Computed values

CoCp2 adsorbed on bare AlN(10-10), adsorbed without dissociation, 1.08/nm² by r2SCAN+rVV10 (remark: partly dissociated, with a bond stretched by over 18%; at best metastable, as a reacted form is lower in r2SCAN+rVV10) => largest change in C-H bond length on adsorption 0.019 Å